{"formula": "In3PAsSb", "sg": "Cm", "case": "+2.4% (100) biaxial strain", "xc": "GGA-PBEsol", "strain energy [meV/atom]": 9.682, "mean in-plane stress σ_∥ (positive = tensile) [GPa]": 2.351}